First-principles data

Formula	Space group	Method	Result
intermetallic Mg2NiZn2	Ibam, #72	r²SCAN	modulus of the nickel nuclear quadrupole coupling e²Qq/h 16.8 MHz; maximum nickel nuclear quadrupole resonance (NQR) frequency 8.52 MHz; V_zz(Zn) -3.37 ×10²¹ V/m²; quadrupole asymmetry parameter for zinc 0.10; modulus of the zinc nuclear quadrupole coupling e²Qq/h 9.95 MHz; maximum zinc nuclear quadrupole resonance (NQR) frequency 2.98 MHz
Na3Sb(BO3)(PO4)	P2_1/m, #11	r²SCAN	modulus of the boron nuclear quadrupole coupling e²Qq/h 2.51 MHz; maximum boron nuclear quadrupole resonance (NQR) frequency 1.32 MHz; V_zz(P) -2.92 ×10²¹ V/m²; quadrupole asymmetry parameter for phosphorus 0.04
thallium manganese scandium selenide Tl3Mn2ScSe6	C2/m, #12	r²SCAN	modulus of the scandium nuclear quadrupole coupling e²Qq/h 3.81 MHz; maximum scandium nuclear quadrupole resonance (NQR) frequency 0.769 MHz
MgV2(PO4)2(OH)2	P-1, #2	r²SCAN+U	modulus of the hydrogen nuclear quadrupole coupling e²Qq/h 0.260 MHz; maximum hydrogen nuclear quadrupole resonance (NQR) frequency 0.199 MHz; V_zz(P) -2.25 ×10²¹ V/m²; quadrupole asymmetry parameter for phosphorus 0.42
monoclinic MnSO3·3H2O	-	r²SCAN+U+rVV10	modulus of the sulfur nuclear quadrupole coupling e²Qq/h 34.9 MHz; maximum sulfur nuclear quadrupole resonance (NQR) frequency 17.5 MHz
strontium hafnium tin oxide Sr2HfSnO6	P2_1/c, #14	r²SCAN	modulus of the hafnium nuclear quadrupole coupling e²Qq/h 159 MHz; maximum hafnium nuclear quadrupole resonance (NQR) frequency 33.0 MHz; V_zz(Sn) 0.73 ×10²¹ V/m²; quadrupole asymmetry parameter for tin 0.37
Eu4As2O	I4/mmm, #139	r²SCAN+rVV10	modulus of the oxygen nuclear quadrupole coupling e²Qq/h 2.70 MHz; maximum oxygen nuclear quadrupole resonance (NQR) frequency 0.810 MHz
KHC5O4S2	P2_1/c, #14	r²SCAN+rVV10	modulus of the hydrogen nuclear quadrupole coupling e²Qq/h 0.063 MHz; maximum hydrogen nuclear quadrupole resonance (NQR) frequency 0.054 MHz